{"compound": "non-crystalline SiO2 with 4.1 surface OH groups per square nanometer", "system": "reaction O-H* + Hf(OtBu)4 → O-Hf(OtBu)3* + tBuOH (Hf(OtBu)4 = tetrakis(tert-butoxo)hafnium) at a full inhibitor layer of (dimethylamino)trimethylsilane (bound by SiMe3(NMe2) + H* → SiC3H9* + C2H7N; 2.8 per nm²), less one molecule per cell,, 1.45 nm² cell", "method": "optB88-vdW//r2SCAN+rVV10", "remark": "not checked against measurements; one patch of a glass that a learned potential made; the slab has a lower form", "energy of the transition state with respect to the separated reactants [eV]": -0.72, "transition-state energy relative to the adsorbed state [eV]": 0.66, "ΔEr for forming the adsorbed products from the non-interacting reactants [eV]": -1.39, "overall reaction energy, separated reactants to separated products [eV]": -0.67}